Computed values

monoclinic HfO2(-111) fluorinated to 18.3 F atoms/nm², C atom (bonded to H, 2 C and Mg; C-C 1.42 Å, C-Mg 2.31 Å; one of 5 alike) of intact adsorbed MgCp2, adsorption density 0.76 nm⁻²
functional: HSE06 ΔSCF on r2SCAN+rVV10 geometries
remark: its lab check passed, but had no case like this; the surface is metastable, as it has a lower form; partly dissociated, with a bond stretched by over 18%; a bond of the surface opens
core-level C 1s binding energy (from the vacuum level of the adsorbate-free surface, calibrated to one measured line): 290.73 eV

a-InGaO (In:Ga = 1:2), Ga atom (bonded to 5 O; 3.76 Å from the defect) at an O vacancy holding one H (charge +1; as H on metal; the missing O was bonded to 3 In and 1 Ga; nearest metals Ga at 1.9 Å, In at 2.1 Å, In at 2.3 Å, In at 2.7 Å and In at 3.6 Å)
functional: LAK on r2SCAN geometries
remark: such values missed their lab check; a learned potential made the glass
quadrupole coupling C_Q of ⁷¹Ga: 19.4 MHz

α-Al2O3, magnesium-for-aluminum substitution, total spin moment of 1 μB in the 0 charge state and 0 μB in the -1 charge state
functional: DD-r2SCAN
remark: from an extrapolated curve; such values missed their lab check
relaxation energy (charge 0, from the geometry of charge -1): 1.55 eV
Huang Rhys factor (charge 0, from the geometry of charge -1): 23

single interstitial Au atom in a-Ti38B25N37, initial guess: largest voids, structure relaxed, mean across sites
functional: r²SCAN
remark: a learned potential made the glass
Bader charge of Au (at the easiest hop's saddle): -0.64 e
Bader volume of Au (at the easiest hop's saddle): 21.4 Å³
magnetic moment of Au (at the easiest hop's saddle): 0 μB
distance from Au to its nearest atom (at the easiest hop's saddle): 2.10 Å

β-Si3N4(0001) bearing 6.0 NH2 groups and 6.0 NH groups per nm², reaction N-H* + Mn(EtCp)2 → N-Mn(EtCp)* + EtCpH (first ligand exchange), 1.50 nm² slab cell
functional: r2SCAN+rVV10
Bader charge of the reacting N atom at the transition state: -1.72 e
Bader charge of the reacting H atom at the transition state: 0.29 e
Bader charge of the reacting Mn atom at the transition state: 1.29 e

HF-induced splitting of GeH2(OH)-SiH3 (SiGe model cluster) at its Ge–Si bond with H3O⁺ as co-reactant under aqueous conditions, reactants plus 3 explicit H2O, preformed etchant complex conc. 1 M, direct non-adduct route
functional: ωB97M-V/C-PCM//B3LYP-D4
remark: this method missed its lab check
Gibbs energy of the transition state relative to the separated reactants (Ge-F forms, Ge-Si breaks and 3 H transfers, 25 °C): 190.7 kJ/mol
Gibbs energy of the product complex relative to the separated reactants (25 °C): -17.4 kJ/mol

hexagonal La2O3 (P-3m1), Cr on La's site, net spin 3 μB at charge 0 and 4 μB at charge -1
functional: DD-r2SCAN
mass-weighted displacement ΔQ between the charge states (0/-1): 9.09 amu^½ Å
largest displacement of an atom between the charge states (0/-1): 0.89 Å

solid Bi(O2CCF3)3, molecules joined by long bonds, space group P21/c, 4 formula units per primitive cell
functional: rev-vdW-DF2
density: 3.146 g/cm³
lattice constant along the unique axis: 8.604 Å
lowest optical phonon wavenumber at Γ: 14 cm-1

an O vacancy holding one H in amorphous In-Si oxide (In:Si = 14:1), mean over sites
functional: HISS
remark: a learned potential made the glass; not checked against measurements; in r2SCAN it would probably ionise first at some sites
lowest single-hop barrier (charge +1, from H on metal to a hydroxyl): 1.26 eV
lowest single-hop barrier (charge +1, H moves among the metals): 1.50 eV

thermal ALD cycle RuH2(PF3)4 / purge / H2 / purge for Ru on Ru(0001), doses: 10 Pa for 2 s then 100 Pa for 10 s, with 5 s purges
functional: a mean-field microkinetic model on rev-vdW-DF2 (worse than guessing on published processes)
remark: this model missed its lab check; unlimited, CVD-like growth from an endless supply of gas
net Ru growth per cycle (100 °C): 0.27 atoms/nm²
net Ru growth per cycle (200 °C): 0.28 atoms/nm²
net Ru growth per cycle (300 °C): 0.42 atoms/nm²
net Ru growth per cycle (400 °C): 0.60 atoms/nm²

amorphous SiO2 with 4.1 OH per nm², reaction O-H* + Si2Cl6 → O-SiCl3* + SiHCl3 (first ligand exchange; SiCl3 = trichlorosilyl), 1.45 nm² cell
functional: rev-vdW-DF2//r2SCAN+rVV10
remark: not checked against measurements; one patch of a glass that a learned potential made
adsorption energy before reaction (negative if bound): -0.68 eV
reaction energy (from the separated reactants to the separated products): -1.24 eV
reaction energy (from the separated reactants to the separated products, at the best site found): -1.38 eV
reaction energy (from the separated reactants to the adsorbed products, before desorption): -1.86 eV
desorption energy of the gaseous product: 0.63 eV

monoclinic Ga2O3, chlorine-for-oxygen substitution complexed with a calcium-for-gallium substitution, charge +2, spin 1, on the Ga site with 4 O at a mean 1.84 Å and the O site with 3 Ga at a mean 1.91 Å, about C1 symmetry, nucleus: Cl with 2 Ga at 2.36 Å and 1 Ca at 2.60 Å, part of the defect, 3.13 Å from the atom with the most spin
functional: PBEsol on HSE06 geometries
quadrupole coupling eQVzz/h of ³⁵Cl: 15.2 MHz
net spin on the atom (in its Voronoi cell): 0.010 electrons